{"compound": "CaAg2S4", "space_group": "I4_1/a, No. 88", "method": "r2SCAN", "calculated density [g cm⁻³]": 4.285, "average distance from each atom to its closest neighbor [Å]": 2.454, "a-axis lattice constant [Å]": 7.055, "c [Å]": 11.96, "average nearest-neighbor distance at the 2-coordinate S site [Å]": 2.386}
{"compound": "TaCoCuAl", "space_group": "Pmm2, No. 25", "method": "PBEsol", "calculated density [g cm⁻³]": 10.23, "average distance from each atom to its closest neighbor [Å]": 2.436, "a-axis lattice constant [Å]": 2.718, "unit-cell edge length b [Å]": 3.846, "c [Å]": 5.129, "average nearest-neighbor distance at the 12-coordinate Ta site [Å]": 2.706}
{"compound": "MgCd2InPd6Si2", "space_group": "R3m", "method": "r2SCAN", "calculated density [g cm⁻³]": 8.933, "average distance from each atom to its closest neighbor [Å]": 2.573, "a-axis lattice constant [Å]": 5.501, "c [Å]": 22.53, "average distance d_avg from Mg to the 16 nearest atoms [Å]": 3.087, "average distance d_avg from In to the 16 nearest atoms [Å]": 3.090}
{"compound": "Heusler MnCu2Sb", "measured": "a = 6.096 Å (Cu2MnAl type)", "method": "r2SCAN", "calculated density [g cm⁻³]": 8.150, "average distance from each atom to its closest neighbor [Å]": 2.719, "a-axis lattice constant [Å]": 6.279, "average nearest-neighbor distance at the 8-coordinate Cu site [Å]": 2.719}
{"compound": "Sr2AuZn", "space_group": "R3m", "method": "r2SCAN", "calculated density [g cm⁻³]": 5.216, "average distance from each atom to its closest neighbor [Å]": 2.959, "a-axis lattice constant [Å]": 4.534, "c [Å]": 23.48, "average nearest-neighbor distance at the 3-coordinate Au site [Å]": 2.617}
{"compound": "CaAlYZn", "space_group": "P4mm", "method": "r2SCAN", "calculated density [g cm⁻³]": 3.818, "average distance from each atom to its closest neighbor [Å]": 3.105, "a-axis lattice constant [Å]": 3.608, "c [Å]": 7.397, "average nearest-neighbor distance at the 14-coordinate Al site [Å]": 3.382}
{"compound": "ZrNiCuAl", "space_group": "F-43m, No. 216", "system": "+0.75% (001) biaxial strain", "method": "r2SCAN", "calculated density [g cm⁻³]": 6.862, "average distance from each atom to its closest neighbor [Å]": 2.664, "smallest first-neighbour distance of copper [Å]": 2.664, "distance from Cu to its farthest first-shell neighbor [Å]": 2.664, "relative change in the (001) interplanar spacing [%]": -0.906}
{"compound": "AlGa4NPAs3", "space_group": "Cm, No. 8", "method": "r2SCAN", "calculated density [g cm⁻³]": 4.888, "average distance from each atom to its closest neighbor [Å]": 2.236, "a-axis lattice constant [Å]": 12.64, "unit-cell edge length b [Å]": 3.827, "c [Å]": 9.342, "conventional-cell β [degrees]": 120.0}